mBEEF predicts that orthorhombic Hg5 Te6 Zn1 [I222, orthorhombic] (remark: doubtful: it includes the strain energy of another functional's geometry) has an energy of mixing from ZnTe and HgTe in the P6422 structure of 8.080 meV/atom.